Calculated properties

We ran RPBE on diffusive transport of copper along the Σ3[11̄0](111) symmetric tilt GB in iridium (fcc) (remark: the same calculation in r2SCAN missed its lab check) and found that its E_m(Cu_Ir–V_Ir) along [11̄0] is 1.93 eV and its E_m(Cu_Ir–V_Ir) along [112̄] is 1.93 eV.